At the DFT (PBEsol) level, ZnSiN2 (space group P3m1) (+1.5% biaxial strain in the (0001) plane, other dimensions held) (remark: without LO-TO splitting) shows a top zone-centre optical mode of 976 1/cm.
At the r2SCAN meta-GGA level, GeSi3C3Sn (space group Cm) (+1% biaxial strain in the (100) plane, other dimensions held) shows an electronic DOS in a window of about ±0.2 eV centered on the Fermi energy of 0.073 states/eV per atom, a ΔE vs. the undeformed cell of 3.169 meV/atom and an average in-plane normal stress (+ tensile, − compressive) of 3.718 GPa.
According to DFT (PBE), NaBiSn2O6 (space group P4mm) has an electron effective mass of 0.26 m_0.
At the DFT (PBEsol) level, Cr3PtSeTe3 (space group P3m1) shows a V/N of 20.1 Å^3/atom.